Simulation summary

Mn2SeS [#166]; DFT-PBE; crystal density 5.05 g cm⁻³; energy relative to competing phases 85 meV per atom; cohesive energy (E_coh) 3.82 eV per atom
Mg3Tm [#194], spin-unpolarized; DFT-r2SCAN; crystal density 4.14 g cm⁻³; density of states at the Fermi level 0.808 per eV per atom
EuBaCs2I6 [#146]; DFT-PBE; crystal density 3.36 g cm⁻³; energy relative to competing phases 31 meV per atom; cohesive energy (E_coh) 2.96 eV per atom
OsVSi [#62]; DFT-r2SCAN; crystal density 10.75 g cm⁻³; cohesive energy (E_coh) 6.29 eV per atom; density of states at the Fermi level 0.317 per eV per atom
LaNiAm2O6 [P2/m]; DFT-r2SCAN; crystal density 9.55 g cm⁻³; energy relative to competing phases 61 meV per atom; cohesive energy (E_coh) 5.87 eV per atom; density of states at the Fermi level 0.49 per eV per atom
LaAuCd [P-62m]; DFT-PBE; crystal density 9.66 g cm⁻³; energy relative to competing phases -37 meV per atom; cohesive energy (E_coh) 3.36 eV per atom; density of states at the Fermi level 0.89 per eV per atom
Sn2Sr5As6 [#55]; DFT-r2SCAN; crystal density 4.91 g cm⁻³; energy relative to competing phases -12 meV per atom; cohesive energy (E_coh) 3.60 eV per atom
PdNiTl2F6 [#225]; DFT-PBE; crystal density 7.45 g cm⁻³; energy relative to competing phases 3 meV per atom; cohesive energy (E_coh) 3.53 eV per atom
Fe2Mn2La3Si4 [#119]; DFT-r2SCAN; crystal density 5.70 g cm⁻³; cohesive energy (E_coh) 4.73 eV per atom; density of states at the Fermi level 0.391 per eV per atom
LaLi4Ge2 [#166]; DFT-r2SCAN; crystal density 3.77 g cm⁻³; energy relative to competing phases 32 meV per atom; cohesive energy (E_coh) 3.10 eV per atom; density of states at the Fermi level 0.45 per eV per atom
HgLi2GeSe4 [#31]; r2SCAN+rVV10; crystal density 5.14 g cm⁻³; energy relative to competing phases -18 meV per atom; cohesive energy (E_coh) 3.10 eV per atom [experimental value: density 5.119 g/cm³ (orthorhombic, calculated from X-ray cell)]
VCr2S4 [#8]; DFT-r2SCAN; crystal density 4.08 g cm⁻³; energy relative to competing phases 36 meV per atom; cohesive energy (E_coh) 4.45 eV per atom